When L12 AgPt₃ is calculated with PET-MAD-S 1.6 (machine-learned potential), the formation energy is 0.01 eV per atom.
We ran DFT-LDA on a nanosheet of monoclinic YCI (space group No. 12) (1 layer thick) and found that its formation energy is -1.10 eV per atom.
We ran PET-OMat-S (machine-learned potential) on TaSi2C2Sn (space group P3m1) and found that its formation energy is 0.18 eV per atom.
When SnGeBi4Te8 (space group C2/m) is calculated with r2SCAN+rVV10, the formation energy is -0.23 eV per atom.
We ran PET-OMat-S+D3(BJ) (machine-learned potential) on trigonal ordered GaTe₀.₅Se₀.₅ (space group No. 156) and found that its formation energy is -0.41 eV per atom.
We ran optB88-vdW on tetragonal Si₂CGe (space group No. 115) (remark: doubtful: it includes the strain energy of another functional's geometry) and found that its formation energy is 0.27 eV per atom.
When hexagonal ScAuSi (space group No. 189) is calculated with vdW-DF2, the formation energy is -0.55 eV per atom.
We ran GGA-PBEsol on monoclinic ordered Mo₀.₅W₀.₅O₂ (space group No. 7) and found that its formation energy is -2.03 eV per atom.
When a sheet of Sb4SeTe5 (space group C2/m) (1 layer) is calculated with PET-OMat-S (machine-learned potential) (remark: doubtful: it includes the strain energy of another functional's geometry), the formation energy is -0.16 eV per atom.
We ran rev-vdW-DF2 on monoclinic ordered MoS₀.₇₅TeSe₀.₂₅ (space group No. 6) and found that its formation energy is -0.57 eV per atom.
We ran GGA-PBE on monoclinic Cu₄BiAs₃S₄ (space group No. 6) (remark: doubtful: it includes the strain energy of another functional's geometry) and found that its formation energy is -0.13 eV per atom.
We ran r²SCAN on Li2PNbS6 (space group R3) (remark: doubtful: it includes the strain energy of another functional's geometry) and found that its formation energy is -0.80 eV per atom.
Experimentally, FeTe2 (Pnnm) has a formation enthalpy of -17.3 kcal/mol (ε, 298 K). When marcasite FeTe₂ is calculated with PET-OMat-S (machine-learned potential), the formation energy is -0.18 eV per atom.
When tetragonal MgGeP₂ (space group No. 122) is calculated with PBE+D3(BJ) (remark: doubtful: it includes the strain energy of another functional's geometry), the formation energy is -0.29 eV per atom.
When monoclinic ordered Cd₀.₂₅Zn₀.₇₅Se₀.₇₅Te₀.₂₅ (space group No. 8) is calculated with revPBE (remark: doubtful: it includes the strain energy of another functional's geometry), the formation energy is -0.54 eV per atom.
We ran GGA-PBE on cubic Ni₄TiSiO₈ (space group No. 216) (remark: doubtful: it includes the strain energy of another functional's geometry) and found that its formation energy is -1.60 eV per atom.
When Cd2V2O7 (space group C2/m) is calculated with GGA-PBEsol, the formation energy is -2.01 eV per atom.
We ran PBE+D3 on monoclinic ordered Sb₂Se₁.₅TeS₀.₅ (space group No. 6) (remark: doubtful: it includes the strain energy of another functional's geometry) and found that its formation energy is -0.36 eV per atom.
When CrAlB3 (space group Cm) is calculated with r²SCAN (remark: doubtful: it includes the strain energy of another functional's geometry), the formation energy is -0.04 eV per atom.
When a nanosheet of orthorhombic ordered W₀.₅Mo₀.₅O₃ (space group No. 31) (1 layer thick) is calculated with GGA-PBE (remark: doubtful: it includes the strain energy of another functional's geometry), the formation energy is -2.03 eV per atom.
We ran PET-MAD-S 1.6 (machine-learned potential) on a nanosheet of 3R-TaS₂ (space group No. 160) (1 layer thick) (remark: doubtful: it includes the strain energy of another functional's geometry) and found that its formation energy is -1.20 eV per atom.
When Ca3CdN2I2 (space group Cmm2) is calculated with PET-OMat-S (machine-learned potential), the formation energy is -0.84 eV per atom.
When a nanosheet of 3R-WS₂ (space group No. 160) (1 layer thick) is calculated with r2SCAN+rVV10 (remark: doubtful: it includes the strain energy of another functional's geometry), the formation energy is -0.90 eV per atom.
When Ca2SnO4 (space group Pbam) is calculated with DFT-LDA, the formation energy is -2.92 eV per atom.